Computed values

[HSE06] TaHfGe in I4/mmm, Zn_Ge center, sublattice concentration 1/10: electronic density of states near the Fermi level (within about 0.4 eV) = 0.413 states/eV per atom
[r²SCAN] AlMo2Ti3 in P4/mmm: volume per atom = 16.0 Å3/atom